formula & case & functional & remark & initial-state ΔBE(Zn 1s) vs. the Zn mean in the defect-free film [eV] & Zn 1s BE shift (initial state only, same atom, defective minus pristine) [eV] \\
\hline
amorphous InGaZnO4 & Zn atom (bonded to 4 O and 1 H; to 4 O without the defect; 1.84 Å from the defect) at an O vacancy holding one H (charge -1; as H on metal; the missing O was bonded to 1 Ga and 3 Zn; nearest metals Zn at 1.8 Å, Zn at 1.9 Å, Zn at 2.0 Å, Ga at 3.0 Å and In at 3.3 Å) & r2SCAN meta-GGA & not checked against measurements; a learned potential made the glass; it may ionize in a larger cell; metals trap two of the electrons, and in HSE06 such forms are almost never as stable as charge +1; without the cell's charged background, about 0.2 eV higher per unit of positive charge; with the core hole its sign may differ & -0.02 & -0.17 \\
amorphous In-Ga-Zn oxide (In:Ga:Zn = 1:3:6) & Zn atom (bonded to 4 O; 2.38 Å from the defect) at interstitial H (charge +1; as a hydroxyl; nearest metals Ga at 2.4 Å, Zn at 2.4 Å, Ga at 2.6 Å, In at 2.9 Å and Ga at 3.1 Å) & r2SCAN meta-GGA & not checked against measurements; a learned potential made the glass; without the cell's charged background, about 0.2 eV higher per unit of positive charge; with the core hole its sign may differ & 0.43 & 0.34 \\